Computed values

Within r2SCAN with half a core hole, an O atom (neighbours Ga at 1.80 Å (which has 3 O), Zn at 2.20 Å (5 O), In at 2.22 Å (5 O), In at 2.40 Å (6 O); 2.51 Å from the defect) at an O vacancy (charge +2; the missing O was bonded to 2 In, 1 Ga and 1 Zn; nearest metals Ga at 2.2 Å, In at 2.3 Å, In at 2.6 Å, Zn at 3.7 Å and Zn at 3.7 Å) in a-InGaZnO<sub>4</sub> (low density, 5.53 g/cc) (1 eV broadening, energy scale calibrated to ZnO's measured peak) (remark: not checked against measurements; a learned potential made the glass; includes a lasting rearrangement of the glass) is found to have an O K-edge absorption cross section at the 1st of 3 peaks of 1.24 Mb, a X-ray absorption cross-section σ at the 2nd of 3 O K-edge peaks of 0.67 Mb and a maximum cross-section of the 3rd of 3 peaks in the O K-edge absorption spectrum of 1.10 Mb.
Within HSE06 at r2SCAN's lattice, a defect pair of interstitial oxygen and interstitial oxygen in beta-Si<sub>3</sub>N<sub>4</sub> (space group P6<sub>3</sub>/m) (charge -1, C1 symmetry) is found to have a minimum O-Si bond distance at the defect site of 1.589 Å, a mean O–Si distance over 2 neighbors of the defect O with the longer nearest-Si distance of 1.660 Å and a d(N–N) at the defect of 1.358 Å.
Within transition-state theory on optB88-vdW//r2SCAN+rVV10, HfCl4 adsorbed on amorphous SiO<sub>2</sub> slab bearing 4.1 surface Si-CH<sub>3</sub> groups per nm² (1.45 nm² cell) (remark: not checked against measurements; one patch of a glass that a learned potential made; the slab may have a lower form) is found to have an Arrhenius parameter E<sub>a</sub> of molecular desorption at 250 °C of 0.88 eV, a log10 of the rate constant for non-dissociative desorption in s⁻¹ at 150 °C of 6.3, a log10 of the rate constant for non-dissociative desorption in s⁻¹ at 250 °C of 8.3, a log10 of the rate constant for non-dissociative desorption in s⁻¹ at 350 °C of 9.6 and a log10 of the rate constant for non-dissociative desorption in s⁻¹ at 450 °C of 10.6.
Within HISS, F occupying the oxygen site in amorphous 1:3:6 In-Ga-Zn oxide (at an O site originally bonded to Ga at 1.79 Å, Zn at 1.90 Å, Zn at 2.00 Å, Fermi level at the conduction band minimum, against ½F2 and ½O2) (remark: a learned potential made the glass; not checked against measurements; one site in one model) is found to have a formation energy in charge state -1 of 0.34 eV.